According to r²SCAN, LaCmBr3Cl3 (space group P-6, hexagonal) (+3% uniaxial deformation along [11-20]) has a calculated electronic band gap of 3.79 eV.

At the HSE06+D3(BJ) level, a 2D slab of SnGeBi4Se8 shows a calculated electronic band gap of 0.26 eV.

According to PBE0, HfY4Si3O14 (space group R-3m, rhombohedral) has a calculated electronic band gap of 6.44 eV.

When SiSe2 (phase not stated) is measured, the band gap is 2.4 eV. According to SOGGA11, SiSe2 (space group P-3m1, trigonal) has a calculated electronic band gap of 0.43 eV.